Computed values

Task: estimate the B2GP-PLYP-D3(BJ)//ωB97X-D3(BJ) result for gaseous MnCp(CO)(NCMe)⁺ (sextet, cation of: (acetonitrile)(carbonyl)(cyclopentadienyl)manganese) (remark: a ground state's spin is unsure).
Answer: electronic energy of the quartet relative to the sextet 0.41 eV